r2SCAN+rVV10 predicts that a single Sn atom adsorbed on monolayer 1T-PtSe2 (remark: relaxed in another spin state, of nearly the same energy; may depend on the cell and k-mesh) has a d_TS(ad–Se), shortest, lowest-barrier hop of 2.75 Å, a z_TS − z_top(clean) for the lowest-barrier hop of 2.07 Å, a Bader charge at the transition state for the most favourable hop of 0.60 e and an adatom spin moment magnitude (Hirshfeld) at the lowest-barrier hopping saddle point of 0.60 μB.